Simulation summary

Q: What does r²SCAN give for a (01-12) slab of Sc2N (space group R-3m) (Sc termination above Sc and 2 N)?
A: The directionally averaged tensile surface stress is 1.2 N/m.

Q: What does r²SCAN give for the magnesium–hydrogen complex (Mg(Hf)–H(i)) in HfZrO4 (HZO) (space group Pc) (an ordered alloy)?
A: The transition level ε(-/3-) measured from the VBM is 3.61 eV.